{"compound": "Sr2WN3", "space_group": "P-1", "method": "r²SCAN", "static dielectric constant ε0": 14.2}
{"compound": "K₃VO₂(SO₄)₂", "space_group": "P2₁, No. 4", "method": "r²SCAN", "remark": "signs depend on the cell's orientation", "d34 [pC/N]": -0.7, "d36 [pC/N]": -8.7}